Calculated properties

With r²SCAN+rVV10, we obtain for the etch step (*Ge)2(*GeCl)SiCl + Cl2(g) → (*Ge)2SiCl2 + *GeCl2 (Cl2 breaking the Si-Ge dimer bond) on (100)-oriented Si0.5Ge0.5 with a 2×1 surface whose dimer atoms each carry one Cl (at the Si that starts bonded to Cl at 2.04, Ge at 2.38, Ge at 2.39 and Ge at 2.46 Å, whose 2.46 Å bond breaks, 1.22 nm² cell) (remark: one random arrangement of the alloy) a length of the new Si-Cl bond in the product of 2.08 Å and a length of the new Ge-Cl bond in the product of 2.24 Å.
With r²SCAN+rVV10, we obtain for the etch step (*O)(*Si)(*SiCl)SiCl + Cl2(g) → (*O)(*SiCl)SiCl2 + *SiCl (Cl2 breaking the Si-Si back bond; O inserted in one of its back bonds) on Cl-Si(100) surface (2×1, 1 Cl on each dimer atom) (1.18 nm² cell) a length of the new Si-Cl bond in the product (shorter of two) of 2.04 Å and a length of the new Si-Cl bond in the product (longer of two) of 2.10 Å.